Simulation summary

With DFT (r2SCAN), we obtain for a cubic GeSb12O20(110) slab (space group I23) a γ_surf of 0.45 J/m^2. Calculations on a tetragonal Bi2O2Se(101) slab (space group I4/mmm) with DFT (r2SCAN) yield an ionization energy of 4.67 eV. Measurements on Bi2O2Se (I4/mmm) find an ionisation energy of 5.1 eV (n-type, valence band level).